Computed values

1. Hf$_{4}$Co$_{2}$In$_{4}$Sn (P2/m): DFT (r2SCAN) In 5p electron count per atom (filled states) 2.2, DOS-weighted average of E − E$_{F}$ over occupied In 5p states -3.32 eV, Sn 5s electron count per atom (filled states) 1.3, DOS-weighted average of E − E$_{F}$ over occupied Sn 5s states -7.86 eV, Sn 5p electron count per atom (filled states) 2.7, DOS-weighted average of E − E$_{F}$ over occupied Sn 5p states -3.51 eV
2. Fe(VO)$_{2}$(PO$_{4}$)$_{2}$ (P2$_{1}$/c): hybrid DFT (HSE06) calculated E$_{g}$^dir 2.33 eV
3. BaRuAl3 (Pm-3m): DFT (r2SCAN) ε$_{2}$^inter(3 eV) 15, ε$_{2}$^inter(5 eV) 10
4. LaFeCoB$_{2}$ (I$\bar{4}$m2): DFT (r2SCAN) cell volume per atom 13 Å^3/atom